Computed values

Cs2Li2VTe4 (C222) / r2SCAN+rVV10 / μ0M: 0.037 T / spin polarization at the Fermi level: 100 %
CuHfNiZn (F-43m) / r2SCAN (remark: metallic, and in good metals electrons carry most of the heat) / ratio of bulk modulus to shear modulus: 3.91 / speed of sound (longitudinal): 4.38 km/s / speed of sound (transverse waves): 1.91 km/s / mean sound velocity vm: 2.16 km/s / Debye temperature: 267 K / minimal lattice thermal conductivity (k_min): 0.79 W/mK